Simulation summary

Formula, Space group, Case, Method, Largest screened d-shell local moment in the paramagnetic phase [μB], Largest instantaneous d-shell magnetic moment [μB], Quasiparticle mass enhancement
Ni3Co5, Cmmm, +0.75% uniaxial strain along [100], PBEsol+DMFT, 1.025, 1.679, 2.592